crystal  case  functional  remark  mean Z* of Hf [e]  mean Z* of O [e]  mean Z* of Se [e]
HfO$_2$ (tetragonal, P42/nmc) with 1.56% of the anions replaced by Se  stress-free, Hf32O63Se cell  r2SCAN+rVV10  the tetragonal cell is distorted, and is tetragonal only on average; the cell is held, and may deform if free  5.19  -2.61  -1.72